Calculated properties

Calculations on the reaction O-H* + Mo(MeCp)(CO)2(NO) → O-Mo(CO)2(NO)* + MeCpH (Mo(MeCp)(CO)2(NO) = dicarbonyl(methylcyclopentadienyl)(nitrosyl)molybdenum) at a full inhibitor layer of bis(dimethylamino)dimethylsilane (bound by SiMe2(NMe2)2 + H* → SiC4H12N* + C2H7N; 2.1 per nm²) on amorphous SiO₂ surface bearing 4.1 OH groups per nm² (1.45 nm² periodic slab model) with optB88-vdW//r2SCAN+rVV10 (remark: not checked against measurements; one patch of a glass that a learned potential made; the slab has a lower form) yield a reaction energy (from the separated reactants to the adsorbed products) of -0.21 eV and a reaction energy (from the separated reactants to the separated products) of 0.52 eV. Calculations on the reaction Hf(NMe2)4 → C8H23HfN4* + H* (by C-H scission, on the surface's metal atoms; Hf(NMe2)4 = tetrakis(dimethylamido)hafnium) at a full inhibitor layer of bis(dimethylamino)dimethylsilane (bound by SiMe2(NMe2)2 → SiC4H12N* + C2H6N*; 1.3 per nm²) on clean c-TaN(100), distorted (1.54 nm² periodic slab model) with r2SCAN+rVV10 (remark: not checked against measurements; a product has no bond to the surface, and might desorb; its electronic state is in doubt; the ideal slab's distortion is peculiar to this cell) yield a reaction energy (from the separated reactants to the adsorbed products) of 0.08 eV. With optB88-vdW//r2SCAN+rVV10, we obtain for the reaction [O]* + Mo(cht)(CO)3 → [O]Mo(cht)(CO)2* + CO (Mo(cht)(CO)3 = tricarbonyl(cycloheptatriene)molybdenum) at a full inhibitor layer of acetic acid (bound by AcOH → C2H3O* + O* + ½ H2; 3.9 per nm²) on bare Mo(110) slab (1.54 nm² periodic slab model) (remark: not checked against measurements; a spectator ligand has slipped on or left its metal) a reaction energy (from the separated reactants to the adsorbed products) of -0.04 eV. Calculations on the reaction Si2Cl6 → Si2Cl5* + Cl* at a full inhibitor layer of butanethiol (bound by BuSH → C4H9S* + ½ H2; 6.1 per nm²), less one molecule per cell, on bare W(110) (1.48 nm² cell) with optB88-vdW//r2SCAN+rVV10 (remark: not checked against measurements; other bonds change too; the inhibitors move aside, over an unknown barrier; the reference layer relaxed to a lower form) yield a reaction energy (from the separated reactants to the adsorbed products) of -0.17 eV. With r2SCAN+rVV10, we obtain for the reaction AlH3(NMe3) → AlH2(NMe3)* + H* (AlH3(NMe3) = trihydrido(trimethylamine)aluminium) at a full inhibitor layer of (dimethylamino)trimethylsilane (bound by SiMe3(NMe2) → SiC5H14N* + ½ H2; 1.9 per nm²), less one molecule per cell, on bare Ru(0001) slab (1.57 nm² periodic slab model) (remark: not checked against measurements) a reaction energy (from the separated reactants to the adsorbed products) of -4.15 eV. Calculations on the reaction [C2H3O2]* + CoCp2 → C5H5* + [C2H3O2]Co(C5H5)* (CoCp2 = bis(cyclopentadienyl)cobalt) at a full inhibitor layer of acetic acid (bound by AcOH → C2H3O2* + ½ H2; 6.8 per nm²), less one molecule per cell, on bare Co(0001) slab (1.47 nm² periodic slab model) with optB88-vdW//r2SCAN+rVV10 (remark: not checked against measurements) yield a reaction energy (from the separated reactants to the adsorbed products) of 0.24 eV. With rev-vdW-DF2//r2SCAN+rVV10, we obtain for the reaction O-H* + Ru(EtCp)2 → O-Ru(EtCp)* + EtCpH (Ru(EtCp)2 = bis(ethylcyclopentadienyl)ruthenium) on monoclinic HfO₂(001) after amination to coverages of 3.8 nm⁻² bridging NH₂ and 3.8 nm⁻² bridging OH (1.06 nm² periodic slab model) (remark: not checked against measurements; the slab has a lower form) a reaction energy (from the separated reactants to the adsorbed products) of 0.71 eV, a reaction energy (from the separated reactants to the separated products) of 1.51 eV and a desorption energy of the gaseous product of 0.80 eV. With rev-vdW-DF2//r2SCAN+rVV10, we obtain for the reaction MoOCl4 → MoOCl3* + Cl* on bare Rh(111) slab (0.99 nm² periodic slab model) (remark: not checked against measurements; its electronic state is in doubt; r2SCAN+rVV10's magnetism here may be an artefact) a reaction energy (from the separated reactants to the adsorbed products) of -3.79 eV.